Simulation summary

the aqueous cleavage of the Si-O bond of Si(OSiH3)F2-OSiH3 (a cluster model of SiO2) by HF2⁻, 4 further explicit waters, etchant at 1 mol/L, associative path; B3LYP-D4/C-PCM (remark: this method missed its lab check; rough, as its top isn't a saddle); Gibbs energy rise at 25 °C (between the two points that set ωB97M-V's barrier) 33.4 kJ/mol
aqueous reaction SiF3-NHSiH3 + OH⁻ (Si–N scission, SiN_x cluster model), associative attack at 1 molar etchant, with 2 more water molecules included explicitly; B3LYP-D4/C-PCM (remark: this method missed its lab check; ωB97M-V's Si-N barriers are far below those from measured etch rates); Gibbs energy rise at 25 °C (between the two points that set ωB97M-V's barrier) 60.8 kJ/mol
the aqueous cleavage of the Si-N bond of Si(NH2)(OH)2-N(SiH3)2 (a cluster model of silicon nitride) by HF2⁻ with NH4⁺, 3 further explicit waters, etchant at 1 mol/L, its parts already together, associative path; B3LYP-D4/C-PCM (remark: this method missed its lab check; probably overstates the barrier, as another protonated group would leave first; ωB97M-V's Si-N barriers are far below those from measured etch rates); Gibbs energy rise at 25 °C (between the two points that set ωB97M-V's barrier) 38.2 kJ/mol
oxidative attack of H2O2 on the Si–Si bond of Si(SiH3)F2–SiH3 (a cluster representing silicon) in water, extra explicit H2O: 2, etchant: 1 mol/L, reaction type: multistep oxidation; B3LYP-D4/C-PCM (remark: this method missed its lab check); Gibbs energy rise at 25 °C (between the two points that set ωB97M-V's barrier) 68.1 kJ/mol
aqueous cleavage of the Si-O bond of Si(OSi(OH)3)F2-OSi(OH)3 (a cluster model of SiO2) by water (helped by H3PO4), associative attack at 1 molar etchant, with 3 more water molecules included explicitly; B3LYP-D4/C-PCM (remark: this method missed its lab check); Gibbs energy rise at 25 °C (between the two points that set ωB97M-V's barrier) 26.8 kJ/mol
HF2⁻-induced Ge–Ge cleavage of GeH2(GeH3)-GeH3 in water (cluster model for Ge), no additional explicit H2O molecules, 1 mol/L etchant, direct route without an adduct; B3LYP-D4/C-PCM (remark: this method missed its lab check; with so few waters the barrier may be far off; ωB97M-V's barriers for Ge and SiGe are far above those from measured etch rates); Gibbs energy rise at 25 °C (between the two points that set ωB97M-V's barrier) 147.5 kJ/mol
OH⁻ attack on Si(SiH3)3-H (a cluster representing silicon) with Si–H cleavage in water, associative attack at 1 molar etchant, with 4 more water molecules included explicitly; B3LYP-D4/C-PCM (remark: this method missed its lab check); Gibbs energy rise at 25 °C (between the two points that set ωB97M-V's barrier) 86.9 kJ/mol
Si-N bond scission by aqueous H3PO4 in Si(OH)3-NHSiH3 (a model cluster for Si3N4), associative attack at 1 molar etchant, with 4 more water molecules included explicitly; B3LYP-D4/C-PCM (remark: this method missed its lab check; ωB97M-V's Si-N barriers are far below those from measured etch rates); Gibbs energy rise at 25 °C (between the two points that set ωB97M-V's barrier) 36.3 kJ/mol